Relaxed structures from a DFT study of Zn on Hf's site near the interface of amorphous HfO2 on amorphous InGa3Zn2O8

They can include metastable forms and reference structures, such as a clean host or a free molecule. Learned potentials proposed many of the starting structures, and made any amorphous part.

A periodic cell (Ga30Hf39In10O160Zn21, net moment 2 μB), relaxed in HSE06:
260
Lattice="11 0 0 0 11 0 0 0 25.96" pbc="T T T"
O 8.308 1.517 0.006
Ga 0.915 4.758 0.1
O 6.174 8.437 0.053
O 0.865 1.282 0.39
Ga 1.736 9.418 0.577
O 4.225 0.01 0.661
O 4.494 5.776 0.694
O 3.337 8.477 0.826
O 10.291 5.812 0.894
O 0.365 8.172 0.922
Zn 4.767 1.859 0.967
In 9.76 2.506 1.165
O 7.744 9.954 1.284
Zn 7.323 0.843 1.639
O 1.827 5.467 1.588
O 7.17 5.835 1.703
Zn 7.033 7.959 1.785
In 9.783 9.759 1.847
Zn 5.696 4.564 2.041
Ga 4.492 9.803 2.041
O 1.068 10.384 2.031
O 6.223 2.624 2.128
O 3.194 2.043 2.249
Ga 0.525 6.732 2.219
Ga 1.484 1.261 2.253
O 0.591 2.962 2.373
In 3.48 6.758 2.366
O 8.949 7.735 2.376
O 9.412 0.843 2.465
O 8.93 3.759 2.622
Ga 8.879 5.652 2.559
Zn 2.641 3.857 2.685
O 5.178 8.088 2.826
O 5.798 0.059 2.954
O 1.758 7.805 3.093
O 4.229 4.94 3.349
O 10.616 5.78 3.513
O 3.38 10.156 3.487
Zn 7.525 2.874 3.609
Zn 4.111 1.006 3.734
Ga 1.573 9.599 3.737
Ga 0.14 4.046 3.862
O 10.251 9.611 3.988
O 1.19 0.744 4.14
O 8.223 6.028 4.345
Ga 6.744 10.637 4.446
In 10.092 0.759 4.504
O 1.889 4.269 4.524
In 8.999 7.964 4.521
Ga 5.374 7.867 4.692
O 7.04 8.866 4.665
O 8.026 0.942 4.937
O 3.467 6.905 4.898
O 10.273 2.937 5.038
O 6.601 3.562 5.102
Ga 3.447 5.061 5.138
O 3.698 1.951 5.302
Ga 7.206 5.189 5.567
O 1.586 9.243 5.574
O 5.893 6.443 5.702
O 5.861 0.222 5.955
In 1.91 1.272 6.044
Zn 5.063 2.921 6.183
Ga 2.751 8.004 6.16
O 4.552 8.688 6.347
O 9.7 7.907 6.472
O 10.798 0.318 6.574
Ga 7.43 1.089 6.748
Zn 10.998 9.316 6.69
Ga 10.44 3.398 6.8
O 4.052 4.539 6.824
Ga 4.728 10.378 7.098
O 1.044 2.651 7.332
O 10.527 5.143 7.291
O 7.926 5.186 7.29
Zn 5.647 7.232 7.403
O 3.009 10.986 7.384
O 6.315 2.309 7.572
O 9.082 2.329 7.573
Ga 9.111 6.605 7.625
O 2.026 7.42 7.733
O 8.288 10.762 7.787
Ga 9.893 0.649 8.197
O 7.382 7.645 8.236
Zn 0.908 5.885 8.294
O 5.762 10.397 8.598
In 7.679 3.598 8.681
O 0.405 9.794 8.669
Ga 4.202 4.669 8.764
O 4.532 6.653 8.882
Ga 7.43 9.415 8.851
Ga 2.192 10.333 8.907
Zn 1.768 2.661 9.037
Zn 5.468 1.525 9.181
O 3.764 2.877 9.152
O 10.186 6.887 9.219
Ga 2.841 7.383 9.461
O 6.002 4.634 9.559
O 2.359 5.459 9.609
O 3.444 9.172 9.595
O 1.948 0.777 9.975
O 9.895 0.988 10.03
Ga 10.713 8.685 10.015
O 7.168 2.054 10.097
O 8.936 9.316 10.122
In 6.314 6.642 10.178
O 8.855 4.156 10.449
O 6.413 8.837 10.479
O 1.325 7.823 10.61
Ga 9.541 5.863 10.686
Ga 4.852 9.883 10.681
O 4.822 0.702 10.775
O 1.111 3.147 10.773
Ga 8.303 0.938 11.013
Zn 0.475 0.45 11.136
In 3.314 1.996 11.206
O 8.131 6.854 11.17
Ga 1.833 4.806 11.413
Zn 7.24 3.478 11.568
O 3.522 4.015 11.705
O 10.962 5.324 11.7
Ga 7.94 8.807 11.673
O 5.083 6.67 11.861
O 0.082 9.603 11.851
In 10.279 3.145 12.046
O 7.69 10.688 12.206
O 4.516 9.373 12.394
O 8.366 2.101 12.502
Ga 4.721 5.058 12.524
Ga 1.125 8.038 12.496
O 10.998 1.294 12.828
O 2.097 6.323 12.825
O 2.824 0.959 12.932
O 6.214 4.109 12.979
Zn 5.687 8.053 13.187
O 1.27 3.726 13.351
O 10.585 7.412 13.414
O 7.591 8.247 13.362
Zn 10.381 10.417 13.465
Zn 3.449 10.226 13.633
O 9.701 4.199 13.821
Hf 0.241 5.525 13.876
Hf 7.416 0.801 14.088
Hf 1.577 1.95 14.11
O 2.102 8.618 14.058
O 4.291 5.247 14.368
Zn 8.909 7.47 14.527
O 5.734 2.021 14.718
Hf 3.17 6.926 14.71
O 8.92 10.679 14.729
Hf 5.717 4.011 15.046
O 4.912 7.939 14.967
O 0.517 10.773 15.062
O 8.482 2.131 15.333
O 6.121 10.615 15.273
O 1.65 5.686 15.367
O 3.046 2.456 15.503
O 3.287 10.59 15.531
O 7.309 5.05 15.597
O 10.064 5.947 15.621
O 0.434 2.163 15.781
Hf 9.117 4.091 15.813
Hf 9.944 0.842 16.103
Hf 4.606 0.981 16.12
O 7.938 7.882 16.156
Hf 1.568 9.45 16.153
Hf 6.151 8.855 16.428
O 2.699 7.677 16.601
O 10.986 8.107 16.712
O 5.398 3.946 17.033
O 10.95 4.107 17.053
Hf 0.668 6.198 17.079
Hf 1.832 2.981 17.163
O 10.081 10.38 17.503
O 5.963 1.214 17.613
O 5.469 7.197 17.559
O 8.43 4.277 17.728
Hf 9.12 8.483 17.739
Hf 6.833 5.628 17.8
O 9.529 1.835 17.875
O 3.501 1.859 17.883
O 4.924 9.73 17.915
O 7.47 9.677 17.907
O 2.144 10.067 17.903
O 2.168 4.83 18.007
Hf 3.657 8.1 18.446
O 1.062 1.774 18.584
O 8.226 6.84 18.687
Hf 5.278 2.838 18.802
Hf 10.048 3.652 18.902
O 10.739 5.761 18.907
O 1.64 7.515 18.997
Hf 10.041 0.418 19.249
Hf 6.386 10.932 19.202
Hf 2.687 0.479 19.317
O 6.058 4.772 19.413
O 10.111 8.422 19.542
O 3.826 6.472 19.675
O 6.913 2.11 19.813
Hf 1.771 5.622 19.915
O 4.643 0.944 19.963
O 3.248 9.433 20.107
O 8.334 10.79 20.122
O 0.745 10.797 20.185
O 0.729 3.891 20.307
O 8.869 4.531 20.298
O 9.855 2.082 20.437
O 4.173 3.453 20.425
Hf 9.448 6.497 20.452
Hf 0.922 8.776 20.519
O 6.085 9.752 20.933
O 2.415 1.55 21.131
Hf 4.739 5.321 21.16
Hf 7.614 3.252 21.301
O 0.39 6.77 21.267
O 8.038 7.656 21.34
Hf 0.598 2.232 21.462
O 2.653 5.585 21.732
Hf 8.073 9.607 21.799
Hf 4.331 8.969 21.908
O 10.259 9.391 21.932
Hf 4.244 2.064 22.012
O 6.642 4.921 21.964
O 5.248 7.166 22.031
O 2.26 8.414 22.123
O 4.545 10.991 22.399
O 6.252 2.196 22.54
O 9.141 5.703 22.578
O 8.742 2.746 22.916
O 4.258 3.996 22.904
Hf 7.231 6.663 22.982
O 0.388 0.901 23.14
O 0.604 3.383 23.088
Hf 1.61 6.739 23.057
O 7.033 8.725 23.415
O 8.647 10.692 23.467
Hf 10.628 10.131 23.746
Hf 9.771 4.247 23.804
O 3.277 1.538 23.873
O 0.409 8.204 24.029
O 4.143 9.044 23.989
Hf 7.146 2.258 24.45
O 3.078 6.36 24.387
O 0.3 5.739 24.478
O 5.779 6.03 24.463
Hf 1.438 1.998 24.554
Zn 4.339 10.938 24.635
O 6.297 0.376 24.817
Hf 4.179 4.533 24.794
O 8.37 6.894 24.798
O 8.091 4.074 24.948
Hf 7.504 9.822 25.114
O 1.373 10.532 25.116
Hf 4.546 7.573 25.268
O 5.453 3.054 25.413
O 2.391 3.731 25.389
Hf 10.196 7.332 25.393
O 10.763 3.361 25.51
O 9.576 9.397 25.47
Zn 7.243 5.578 25.784

A periodic cell (Ga30Hf39In10O160Zn21, charge +2), relaxed in HSE06:
260
Lattice="11 0 0 0 11 0 0 0 25.96" pbc="T T T"
O 6.198 8.488 0.032
Ga 0.901 4.781 0.135
O 4.425 6.03 0.547
O 4.338 0.11 0.697
O 3.383 8.6 0.737
Ga 1.723 9.365 0.739
O 10.342 5.823 0.903
Zn 4.869 1.956 1.024
O 0.275 8.227 1.004
In 9.684 2.488 1.137
O 7.751 9.956 1.288
O 1.853 5.464 1.612
Zn 7.325 0.808 1.704
O 7.133 5.743 1.816
Zn 7.006 7.951 1.776
In 9.752 9.76 1.872
Ga 4.509 9.838 2.029
O 1.052 10.486 2.061
O 6.398 2.512 2.24
Ga 0.572 6.738 2.249
O 3.235 2.068 2.261
O 0.591 2.835 2.29
In 3.564 6.755 2.301
Ga 1.573 1.254 2.439
O 8.897 7.72 2.387
O 9.379 0.866 2.528
Ga 8.9 5.691 2.583
O 9.079 3.78 2.677
Zn 2.655 3.875 2.656
Zn 5.992 4.38 2.72
O 5.178 8.114 2.832
O 5.808 0.007 3.007
O 1.851 7.886 2.96
O 4.23 4.937 3.343
O 3.356 10.223 3.44
O 10.662 5.797 3.522
Zn 4.203 1.016 3.755
Zn 7.846 2.679 3.765
Ga 0.067 3.991 3.772
Ga 1.595 9.607 3.773
O 10.282 9.593 3.973
O 1.225 0.734 4.239
O 8.3 6.025 4.386
O 1.843 4.199 4.465
Ga 6.758 10.613 4.491
In 10.128 0.7 4.575
In 9.017 7.966 4.551
Ga 5.373 7.874 4.696
O 7.061 8.848 4.695
O 6.549 3.695 4.822
O 3.422 6.875 4.887
O 8.036 0.95 4.974
O 10.225 2.912 5.019
Ga 3.369 5.037 5.122
O 3.749 1.989 5.283
Ga 7.223 5.213 5.56
O 1.583 9.187 5.573
O 5.893 6.443 5.682
O 5.871 0.199 5.987
In 1.989 1.319 6.094
Zn 5.12 2.987 6.122
Ga 2.752 7.961 6.179
O 4.548 8.67 6.336
O 9.715 7.908 6.495
O 10.82 0.296 6.605
Zn 0.037 9.288 6.749
Ga 7.424 1.044 6.811
Ga 10.442 3.392 6.785
O 4.045 4.539 6.791
Ga 4.736 10.343 7.127
O 1.06 2.68 7.325
O 10.518 5.134 7.291
O 7.924 5.161 7.267
Zn 5.655 7.203 7.401
O 3.022 10.974 7.392
O 6.338 2.356 7.507
O 9.101 2.312 7.576
Ga 9.115 6.591 7.629
O 2.012 7.414 7.749
O 8.309 10.73 7.8
Ga 9.906 0.634 8.216
O 7.391 7.615 8.232
Zn 0.895 5.873 8.311
O 5.788 10.397 8.607
In 7.705 3.593 8.678
Ga 4.196 4.66 8.749
O 0.415 9.785 8.696
O 4.53 6.633 8.871
Ga 7.443 9.382 8.864
Ga 2.202 10.324 8.925
Zn 1.761 2.658 9.048
O 3.763 2.87 9.126
Zn 5.434 1.58 9.161
O 10.185 6.869 9.229
O 6.008 4.615 9.545
Ga 2.844 7.371 9.47
O 2.358 5.443 9.604
O 3.463 9.159 9.583
O 1.943 0.771 9.981
O 9.887 0.978 10.042
Ga 10.717 8.666 10.031
O 7.164 2.031 10.053
O 8.939 9.293 10.133
In 6.31 6.619 10.182
O 8.859 4.142 10.449
O 6.415 8.809 10.475
O 1.335 7.809 10.619
Ga 9.541 5.852 10.702
Ga 4.872 9.888 10.667
O 4.812 0.709 10.75
O 1.109 3.128 10.781
Ga 8.28 0.917 11.001
Zn 0.467 0.431 11.137
In 3.298 1.977 11.23
O 8.124 6.833 11.185
Ga 1.832 4.791 11.401
Zn 7.227 3.461 11.529
O 3.516 3.997 11.688
O 10.969 5.301 11.7
Ga 7.938 8.784 11.683
O 5.066 6.655 11.853
O 0.077 9.585 11.855
In 10.267 3.125 12.034
O 7.666 10.67 12.196
O 4.537 9.385 12.384
O 8.336 2.084 12.487
Ga 4.704 5.042 12.515
Ga 1.118 8.019 12.501
O 10.98 1.28 12.826
O 2.104 6.301 12.831
O 6.201 4.08 12.945
O 2.824 0.959 12.969
Zn 5.68 8.038 13.163
O 1.283 3.691 13.376
O 10.581 7.38 13.41
O 7.586 8.236 13.379
Zn 10.357 10.403 13.454
Zn 3.448 10.211 13.618
O 9.704 4.18 13.809
Hf 0.256 5.497 13.871
O 2.096 8.609 14.048
Hf 7.388 0.794 14.065
Hf 1.532 1.91 14.136
O 4.303 5.223 14.368
Zn 8.887 7.399 14.523
O 5.686 2.001 14.741
Hf 3.168 6.904 14.696
O 8.897 10.674 14.71
O 4.911 7.926 14.948
Hf 5.767 4.004 14.998
O 0.519 10.814 15.044
O 8.426 2.125 15.313
O 6.106 10.621 15.297
O 1.661 5.669 15.372
O 7.354 5.049 15.541
O 3.307 10.529 15.533
O 2.976 2.329 15.633
O 10.079 5.923 15.618
O 0.341 2.21 15.776
Hf 9.146 4.059 15.796
Hf 9.902 0.845 16.082
Hf 4.592 0.932 16.142
Hf 1.553 9.46 16.12
O 7.904 7.809 16.179
Hf 6.137 8.833 16.393
O 2.678 7.682 16.583
O 10.97 8.109 16.682
O 5.429 3.988 16.991
O 10.958 4.11 17.09
Hf 0.677 6.206 17.071
Hf 1.787 2.96 17.221
O 5.435 7.204 17.53
O 10.075 10.387 17.482
O 5.851 1.208 17.723
O 8.408 4.292 17.697
Hf 6.861 5.696 17.732
Hf 9.141 8.48 17.712
O 9.454 1.842 17.853
O 4.927 9.721 17.911
O 7.487 9.696 17.853
O 2.08 10.14 17.867
O 2.181 4.817 18.024
O 3.481 1.915 18.127
Hf 3.644 8.087 18.405
O 0.949 1.719 18.586
O 8.226 6.868 18.684
Hf 5.306 2.977 18.751
Hf 9.982 3.663 18.889
O 10.709 5.777 18.889
O 1.612 7.494 18.948
Hf 10.036 0.441 19.21
Hf 6.439 10.838 19.18
Hf 2.554 0.462 19.362
O 6.047 4.872 19.359
O 10.1 8.449 19.525
O 3.822 6.532 19.698
O 6.799 2.111 19.86
Hf 1.736 5.618 19.9
O 3.152 9.408 20.04
O 8.343 10.792 20.102
O 0.712 10.816 20.236
O 4.558 0.631 20.348
O 0.661 3.905 20.272
O 8.805 4.542 20.279
O 9.772 2.095 20.43
O 4.264 3.474 20.447
Hf 9.433 6.489 20.427
Hf 0.917 8.757 20.491
O 6.158 9.614 20.835
O 2.373 1.729 21.088
Hf 4.736 5.388 21.161
O 0.373 6.789 21.245
Hf 7.591 3.253 21.317
O 8.049 7.629 21.346
Hf 0.526 2.258 21.438
O 4.349 0.138 21.697
O 2.624 5.572 21.703
Hf 4.323 8.98 21.811
Hf 8.092 9.579 21.775
O 10.257 9.365 21.942
O 6.632 4.935 21.96
Hf 4.2 2.229 22.091
O 5.239 7.195 22.079
O 2.263 8.413 22.098
O 6.196 2.236 22.58
O 9.145 5.671 22.564
O 8.69 2.801 22.973
O 4.236 4.108 22.956
Hf 7.268 6.652 23
Hf 1.595 6.755 23.034
O 0.457 0.91 23.12
O 0.533 3.448 23.055
O 8.655 10.738 23.421
O 7.138 8.704 23.457
Hf 10.606 10.166 23.715
O 4.243 9.275 23.832
O 3.28 1.575 23.88
Hf 9.726 4.308 23.877
O 0.453 8.249 24.073
O 3.12 6.479 24.283
Hf 1.448 2.184 24.445
Hf 7.134 2.281 24.467
O 0.308 5.749 24.492
O 5.829 6.07 24.471
Zn 4.315 0.045 24.704
O 6.269 0.418 24.715
O 8.431 6.723 24.819
Hf 4.208 4.656 24.867
O 8.15 4.012 25.127
Hf 4.583 7.694 25.144
Hf 7.515 9.908 25.108
O 1.27 10.569 25.294
O 2.406 3.82 25.396
Hf 10.2 7.356 25.397
O 9.549 9.387 25.42
O 5.469 3.135 25.458
O 10.844 3.283 25.55
O 0.864 0.837 25.882
O 8.304 1.404 25.937
Zn 7.172 5.516 25.881
